Simulation summary

compound  symmetry  case  functional  remark  result
monoclinic HfO$_{2}$  P2$_{1}$/c  Lu substitutional on Hf paired with a W substitutional on Hf (LuHf–WHf), in its lowest form at each charge  hybrid DFT (HSE06)  not checked against measurements  min eig(P$_{ij}$), elastic dipole tensor, q = +1, E$_{F}$ − E$_{VBM}$ = 0 (positive for expansion) -2.8 eV; P$_{2}$ (principal elastic dipole components ordered P$_{1}$ ≤ P$_{2}$ ≤ P$_{3}$, positive = expansive), q = +1, E$_{F}$ = E$_{VBM}$ -0.6 eV; P$_{max}$(q = +1, E$_{F}$ = E$_{VBM}$), largest eigenvalue of the elastic dipole tensor (positive = expansion) 2.2 eV
sapphire (Al$_{2}$O$_{3}$)  -  Pt interstitial defect ($\mathrm{Pt_{i}}$), in the lowest form on its migration path  DFT (r2SCAN)  depends on the cell's size; a rival form or path lies close; not checked against measurements  lowest eigenvalue of the elastic dipole tensor in charge state 0 (positive for lattice expansion) 34.0 eV; P$_{2}$ (q = 0), elastic dipole tensor eigenvalue with P$_{1}$ ≤ P$_{2}$ ≤ P$_{3}$ (positive for expansion) 37.0 eV; maximum eigenvalue of the elastic dipole tensor P$_{ij}$ for q = 0 (positive = expansive) 49.2 eV
β-Ga$_{2}$O$_{3}$  C2/m  Ca substitutional on Ga paired with a H interstitial defect ($\mathrm{Ca_{Ga}}$–$\mathrm{H_{i}}$), in its lowest form at each charge  DFT (r2SCAN)  not checked against measurements  lowest eigenvalue of the elastic dipole tensor in charge state 0 (positive for lattice expansion) 9.7 eV; P$_{2}$ (q = 0), elastic dipole tensor eigenvalue with P$_{1}$ ≤ P$_{2}$ ≤ P$_{3}$ (positive for expansion) 16.9 eV; maximum eigenvalue of the elastic dipole tensor P$_{ij}$ for q = 0 (positive = expansive) 17.3 eV
wurtzite AlN  -  Ge substitutional on Al paired with a Hf substitutional on Al (GeAl–HfAl), in its lowest form at each charge  hybrid DFT (HSE06)  not checked against measurements  lowest eigenvalue of the elastic dipole tensor in charge state 0 (positive for lattice expansion) 11.1 eV; P$_{2}$ (q = 0), elastic dipole tensor eigenvalue with P$_{1}$ ≤ P$_{2}$ ≤ P$_{3}$ (positive for expansion) 19.1 eV; maximum eigenvalue of the elastic dipole tensor P$_{ij}$ for q = 0 (positive = expansive) 26.9 eV
4H-SiC  P63mc  Be on Si's site next to N on C's site, in its lowest form at each charge  DFT (r2SCAN)  not checked against measurements  min eig(P$_{ij}$), elastic dipole tensor, q = -1, E$_{F}$ − E$_{VBM}$ = 0 (positive for expansion) -7.5 eV; P$_{2}$ (principal elastic dipole components ordered P$_{1}$ ≤ P$_{2}$ ≤ P$_{3}$, positive = expansive), q = -1, E$_{F}$ = E$_{VBM}$ -7.5 eV; P$_{max}$(q = -1, E$_{F}$ = E$_{VBM}$), largest eigenvalue of the elastic dipole tensor (positive = expansion) -1.0 eV
ordered Hf$_{0.5}$Zr$_{0.5}$O$_{2}$  Pc  Al substitutional on Hf paired with a La substitutional on Hf (AlHf–LaHf), an ordered alloy, in its lowest form at each charge  hybrid DFT (HSE06)  not checked against measurements  min eig(P$_{ij}$), elastic dipole tensor, q = -2, E$_{F}$ − E$_{VBM}$ = 0 (positive for expansion) 3.7 eV; P$_{2}$ (principal elastic dipole components ordered P$_{1}$ ≤ P$_{2}$ ≤ P$_{3}$, positive = expansive), q = -2, E$_{F}$ = E$_{VBM}$ 14.4 eV; P$_{max}$(q = -2, E$_{F}$ = E$_{VBM}$), largest eigenvalue of the elastic dipole tensor (positive = expansion) 23.8 eV
quartz (SiO$_{2}$)  P3$_{2}$21  Ge substitutional on Si paired with a S substitutional on O (GeSi–SO), in its lowest form at each charge  DD-r2SCAN  the supercell may bias an open shell's anisotropy; not checked against measurements  min eig(P$_{ij}$), elastic dipole tensor, q = +1, E$_{F}$ − E$_{VBM}$ = 0 (positive for expansion) -0.1 eV; P$_{2}$ (principal elastic dipole components ordered P$_{1}$ ≤ P$_{2}$ ≤ P$_{3}$, positive = expansive), q = +1, E$_{F}$ = E$_{VBM}$ 2.3 eV; P$_{max}$(q = +1, E$_{F}$ = E$_{VBM}$), largest eigenvalue of the elastic dipole tensor (positive = expansion) 7.9 eV